{"formula": "TiSn4O10", "sg": "P-1, No. 2", "case": "Fe_i center", "xc": "the study of a defect in HSE06 (in r2SCAN's lattice)", "defect's deepest level by HSE06, from the nearer band edge [eV]": 1.71}
{"formula": "LiZnN", "sg": "F-43m", "case": "interstitial H", "xc": "a hydrogen-like model (on r2SCAN+rVV10's band mass)", "remark": "a hydrogen-like estimate", "defect's deepest level by HSE06, from the nearer band edge [eV]": 0.01, "interstitial hydrogen's donor level below the conduction-band bottom, by HSE06 [eV]": 0.01}
{"formula": "CdGa4Sb4S", "sg": "R3m", "case": "interstitial Al", "xc": "the study of a defect in HSE06 (with r2SCAN+rVV10's lattice and size correction)", "defect's deepest level by HSE06, from the nearer band edge [eV]": 0.04}